rev-vdW-DF2 predicts that Pd-substituted Al$_3$Sc(111) (one Al replaced in the terminating Al/Sc plane) has a vertical position of Pd above the clean surface's outermost atoms of -0.43 angstrom, a shift of Pd from its lattice site of 0.43 angstrom, a shortest Pd–Al distance of 2.68 angstrom, a shortest Pd–Sc distance of 2.75 angstrom, a net Bader charge of Pd of -1.56 e and a largest host-lattice atomic displacement u$_{max}$ of 0.09 angstrom.